Calculated properties

Calculations on Al3Ga3Zr2 in Pmmm, orthorhombic with DFT-r2SCAN yield an unscreened Drude plasma frequency ħω_p of 6.38 eV, a lowest unscreened intraband plasma energy over electric-field directions of 6.08 eV, an energy of the lowest plasmon mode of 15.58 eV, a plasmonic figure of merit −ε′/ε″ at 633 nm of 0.17, a solar-weighted absorptance of an optically thick sample of 35 % and a visible transmittance T_vis at a film thickness of 10 nm of 29 %.

With r²SCAN+rVV10, we obtain for HfRb3S6Y2 in C2/m, monoclinic an unscreened Drude plasma frequency ħω_p of 2.15 eV, a lowest unscreened intraband plasma energy over electric-field directions of 1.37 eV, an energy of the lowest plasmon mode of 1.14 eV, a transparency window width above the plasmon energy of 2.20 eV, a solar-weighted absorptance of an optically thick sample of 78 % and a visible transmittance T_vis at a film thickness of 10 nm of 88 %.